Calculated properties

formula & space group & case & theory & remark & result \\
\hline
Si (silicon) & - & W hopping between interstitial positions, singly positive, unpaired electrons: 1 & HSE & If the spin changes on the way, to 3 unpaired electrons, the barrier in r2SCAN could be as low as 2.05 eV; If the spin changes on the way, to 3 unpaired electrons, the barrier in HSE06 could be as low as 1.92 eV & energy barrier for three-dimensional migration 2.14 eV \\
stibioclaudetite (SbAsO3) & P21/c & Sb vacancy, in the growth that favours it most & r2SCAN+rVV10 with HSE06 band edges & further charges may be stable & formation energy at the VBM for charge state +1 2.24 eV; formation energy at the VBM for charge state 0 4.84 eV; formation energy at the VBM for charge state -1 5.93 eV; formation energy at the VBM for charge state -3 10.37 eV \\
MnFe$_{2}$Ge$_{3}$ & Cmmm & neutral vacancy on the Fe sublattice, under iron-rich conditions & r²SCAN & - & formation energy 1.06 eV \\
beta-gallium oxide & - & pair made of a Li-on-Ga substitution and a Li-on-Ga substitution & r²SCAN & the host may rearrange around Li_Ga–Li_Ga(+1) & ε(+/0) − E$_{v}$ 0.26 eV \\
CaV$_{4}$O$_{10}$ & Pmm2 & neutral vacancy on the O sublattice, Wyckoff position 2g (0, 0.35, 0.89), O-rich limit & r2SCAN+U & - & ΔM$_{tot}$ 2 μB \\
monoclinic perovskite lanthanum vanadite & - & La diffusion via vacancies, ion charge: 3, path: the easiest that leads in all three directions & r2SCAN+U on a learned potential's paths & - & migration energy for three-dimensional diffusion 3.23 eV \\
Fe2VGa & Fm-3m & Fe and V on each other's sites, charge: 0 & r²SCAN & - & total energy change on exchanging the positions of two nearby atoms 0.73 eV \\
LaBiO$_{4}$ & C2/c & neutral vacancy on the Bi sublattice, under bismuth-rich conditions & r²SCAN & - & formation energy 6.04 eV \\